DFT results

Formula  Space group  Functional  Result
FeV$_{2}$Ti$_{8}$  C2/m, #12  r2SCAN with spin–orbit coupling  orbital moments (spins along [−0.02 0 1], V) -0.023 μB; orbital moments (spins along [−0.02 0 1], Fe) 0.028 μB; orbital moments (spins along b, V) -0.021 μB; orbital moments (spins along b, Fe) 0.026 μB
MnNi14As  P4/mmm  r2SCAN with spin–orbit coupling  orbital moments (spins along c, Mn) 0.015 μB; orbital moments (spins along a, Mn) 0.017 μB